First-principles data

Crystal; Symmetry; System; Method; Filled surface-state level above E_v [eV]; Half the trace of the surface stress tensor (tensile positive) [N/m]
BaVO3Cl; Pnma; (101) surface, ending in Cl over Ba; r2SCAN; 0.66; 0.5
(100)-oriented C12H8N4S4Zn surface; #15; top layer S, then CH; r2SCAN+rVV10; 0.17; 0.0
(110)-oriented BaTeF6 surface; #43; top layer 2 F (out of 3 F), then a half-occupied layer of F, a half-occupied layer of Te, BaF, F, F, a half-occupied layer of F, F (out of 3 F) and 2 F; r2SCAN; 0.27; 0.3
(001)-oriented Bi2S6O21 surface; #2; top layer O, then O and S; r2SCAN; 0.18; 0.5